DFT results

| formula | symmetry | case | functional | remark | result |
|---|---|---|---|---|---|
| alpha-quartz SiO2 | P3221 | Nb on Si's site, charge -1, spin 1, about C2 symmetry, nucleus: Si with 4 O at 1.58 to 1.63 Å, 3.2 Å from the atom with the most spin, mean of 2 alike | PBEsol on HSE06 geometries | the isotropic part lacks core polarization | isotropic hyperfine constant a(²⁹Si) -10.3 MHz; axial component b of the ²⁹Si hyperfine tensor (A∥ = a + 2b) -0.74 MHz |
| aqueous-phase oxidation by the HO2⁻ anion of the Si–H bond in SiGe modeled as a Si(GeH3)F2–H cluster | - | reactants plus 3 explicit H2O, etchant conc. 1 M, multistep oxidative route | ωB97M-V/SMD//B3LYP-D4 | this method missed its lab check; no saddle was found, so a constrained structure stands in for it | electronic energy of the first transition state (Si-O bond formation) relative to the separated reactants -29.3 kJ/mol |
| H-adsorbed Pt(111) (θ = 11.2 H/nm², initially adsorbate-free surface) | - | 0.80 nm² surface cell | r²SCAN+rVV10 | r2SCAN+rVV10's magnetism here may be an artefact | number of back bonds broken in the simulation cell 0.0 |
| Cu5As2 | Ibam | r2SCAN structure, axes c < a < b | r²SCAN + spin-orbit coupling | - | mean Fermi velocity v_F 6.52 ×10⁵ m/s |
| cubic ZrN | Fm-3m, No. 225 | vacancy-mediated migration of Ni, replacing zirconium, with a zirconium-site vacancy as its partner | RPBE on r²SCAN geometries | the same calculation in r2SCAN missed its lab check | activation energy of diffusion at a fixed vacancy concentration 2.41 eV |
| one Re atom on a free-standing h-BN monolayer with a four-atom vacancy (one N atom plus its three nearest neighbors removed) | - | - | r²SCAN+rVV10 | this method missed its lab check; a second code binds it more weakly | E_ads at the most favorable site, referenced to the isolated atom, positive for binding 10.21 eV |
| tetragonal WSi2 | I4/mmm, No. 139 | C11b, (110)[1-11] shear at constant hydrostatic stress σ_h = 2 GPa (tensile), other σ_ij relaxed, stress and strain referenced to the state under σ_h alone | DFT (r2SCAN) | - | shortest W–Si bond length at peak stress among bonds present in the unstrained crystal 2.54 Å; largest separation of initially neighbouring tungsten and silicon atoms at the highest stress reached 2.97 Å; d_min(Si–Si) at peak stress (neighbor pairs of the unstrained lattice) 2.56 Å; largest separation of initially neighboring silicon atoms at the highest stress reached 2.97 Å |
| glassy InGaZnO4 | - | O atom (bonded to 1 In and 2 Ga; 3.66 Å from the defect) at an O vacancy (charge 0; the missing O was bonded to 1 In, 2 Ga and 1 Zn; nearest metals In at 1.6 Å, Zn at 2.0 Å, Ga at 2.3 Å, Ga at 2.5 Å and Ga at 2.8 Å) | LAK on r²SCAN geometries | such values missed their lab check; a learned potential made the glass | ¹⁷O C_Q 4.58 MHz |
| glassy Ga2O3 | - | O atom (bonded to 3 Ga; 1.80 Å from the defect) at interstitial H (charge -1; as a hydroxyl; nearest metals Ga at 2.4 Å, Ga at 2.6 Å, Ga at 2.7 Å, Ga at 2.8 Å and Ga at 2.9 Å) | LAK on r²SCAN geometries | such values missed their lab check; a learned potential made the glass; metals trap two of the electrons, and in HSE06 such forms are almost never as stable as charge +1; includes a lasting rearrangement of the glass; the sign means little, as η is near 1 | ¹⁷O C_Q -4.52 MHz |
| amorphous In-Ga-Zn oxide (In:Ga:Zn = 4:2:3) | - | O atom (bonded to 2 In and 2 Ga; to 2 In and 1 Ga without the defect; 3.41 Å from the defect) at an O vacancy (charge 0; the missing O was bonded to 1 In, 1 Ga and 1 Zn; nearest metals Ga at 1.5 Å, In at 1.7 Å, Zn at 2.3 Å, In at 3.2 Å and Zn at 3.4 Å) | DFT (r2SCAN) | such values missed their lab check; a learned potential made the glass | ¹⁷O C_Q 2.32 MHz; asymmetry parameter of the nuclear quadrupole interaction 0.61 |
| amorphous Si3N4 with 4.3 NH2 and 4.3 NH per nm² | - | reaction Mo(CO)6 → MoC6O6(NH2)* (in which the surface's Si-N bond parts, with what it took from the surface in brackets) at a full inhibitor layer of trichloro(propyl)silane (bound by Si(nPr)Cl3 + H* → SiC3H7Cl2* + HCl; 2.6 per nm²), 1.16 nm² cell, gas at 10 Pa | transition-state theory on ωB97M-V//r²SCAN+rVV10 | not checked against measurements; a higher saddle may lie on the way; an unconfirmed saddle; its edge-sharing tetrahedra may be unusually reactive; one patch of a glass that a learned potential made; the product can fall back, so it assumes a further step that takes 1 s; the slab has a lower form; with estimated vibrations | log10 of the site-normalised net rate (s⁻¹) at 150 °C, parallel reactions not considered -33.8; log10 of the site-normalised net rate (s⁻¹) at 250 °C, parallel reactions not considered -27.6; log10 of the site-normalised net rate (s⁻¹) at 350 °C, parallel reactions not considered -24.9 |
| amorphous In-Ga oxide (In:Ga = 3:1) | - | O atom (bonded to 4 In; 2.92 Å from the defect) (the higher in coupling of 2 such) at an O vacancy holding two H (charge +2; as one H on metal and a hydroxyl; the missing O was bonded to 3 In; nearest metals In at 1.8 Å, In at 2.2 Å, In at 2.3 Å, In at 3.7 Å and In at 3.7 Å) | HSE06 on r²SCAN geometries | such values missed their lab check; a learned potential made the glass | ¹⁷O C_Q 3.66 MHz |
| bilayer of α-In2Se3-type Ga2Se3 (fourfold side down) in AbBcA BcCaB stacking | - | stacking written from the bottom layer up, anion sites capitalized | DFT-LDA | not checked against measurements; rough, as the gap is nearly or fully closed | spacing of the atomic planes bounding the van der Waals gap 2.985 Å; electrostatic potential of the top vacuum region relative to the bottom one -2157.4 mV; interlayer C-mode frequency (rigid-layer approximation) 14.8 cm⁻¹; interlayer breathing mode frequency in the rigid-layer approximation 22.6 cm⁻¹ |
| interstitial O in amorphous In-Ga oxide (In:Ga = 1:5) | - | at a site where it rests at charge 0 as a peroxide ion, with O bonded to Ga at 1.88 Å, In at 2.13 Å, and O bonded to Ga at 1.86 Å | HISS | a learned potential made the glass; not checked against measurements, and a related check on crystals missed; one site in one model; includes a lasting rearrangement of the glass | E_CBM - E(0/2−) 1.67 eV; E(0/2−) - E_VBM 2.46 eV |
| h-BN | - | substitutional Li impurity at the B site | r²SCAN+rVV10 with HSE06 band edges | an unsure finite-size correction; the host's gap may be too narrow | E(−/2−) - E_VBM 3.42 eV; E_CBM - E(−/2−) 2.09 eV |
| N-adatom 2×2 surface of AlN(0001), covered with H | - | reaction Mg(C5H5)2(g) + H* → MgC5H5* + C5H6(g) (exchange with a surface group; the molecule's C atom bonds to the surface group's H atom, and the rest of the molecule stays on the surface) at a surface N adatom, 1.00 nm² surface cell | RPBE//r²SCAN+rVV10 | not checked against measurements; a higher saddle may lie on the way; the saddle covers only a later part of the step | reaction barrier referenced to the starting point of the path 0.98 eV; TS energy vs. separated reactants 1.98 eV; E_b,rev referenced to the adsorbed products 0.86 eV; E_a,overall incl. desorption (largest energy increase from any state to a later one) 1.98 eV |